With r²SCAN molecular dynamics, we obtain for the recoil ejection of AlF3 from the surface of fluorinated Al$_{2}$O$_{3}$(1$\bar{1}$02) (α phase) with 8.2 terminal and 8.2 bridging F atoms/nm² (whole-group outward normal kick of AlF$_{3}$ (shared ligands counted), surface bonds 3 Al-O + 4 F-Al, Al depth 1.57 Å below the highest atom, 1.22 nm² cell at 0 K) (remark: not checked against measurements; may be off, as the trajectory didn't conserve energy well; the threshold for a recoil of one of its atoms alone could be quite different) a recoil energy at the ejection threshold of 9.58 eV and a recoil-threshold to frozen-atom-removal energy ratio of 0.84.

With r²SCAN molecular dynamics, we obtain for the recoil ejection of Ta from the surface of clean Ta(100) (Ta at the very top of the surface launched straight out along the normal, 9×Ta-Ta bonds, A = 0.87 nm², T = 0 K) (remark: this method missed its lab check on differences between elements' cohesive energies) a recoil energy at the ejection threshold of 9.37 eV and a recoil-threshold to frozen-atom-removal energy ratio of 1.05.

With r²SCAN molecular dynamics, we obtain for the recoil ejection of Cl from the surface of HCl-modified H-Si(110) (originally one H on each top Si, 0.8 HCl/nm² added) (Cl bonded to 1 surface Si atom and 0.85 Å lower than the highest atom, initial velocity along the outward normal, 1.25 nm² supercell, T = 0 K) (remark: this method missed its lab check on differences between elements' cohesive energies) a recoil energy at the ejection threshold of 5.05 eV and a recoil-threshold to frozen-atom-removal energy ratio of 1.22.

With r²SCAN molecular dynamics, we obtain for the recoil ejection of F from the surface of initially bare cubic TaN(100), then modified (added F: 2.6 per nm²) (F recoil perpendicular to and away from the surface, outermost site, 1 F–Ta surface bond, cell area 0.77 nm², 0 K) (remark: not checked against measurements; the fragment may still share charge with the slab where its flight was stopped) a recoil energy at the ejection threshold of 6.10 eV and a recoil-threshold to frozen-atom-removal energy ratio of 0.99.